{"formula": "vacant O site in amorphous In–Ga oxide (In:Ga = 1:2)", "case": "average for O sites with 4 Ga nearest neighbors", "xc": "DFT-r2SCAN", "remark": "a learned potential made the glass; not checked against measurements", "E − ⟨E⟩ over O sites at q = +2 [eV]": -0.27}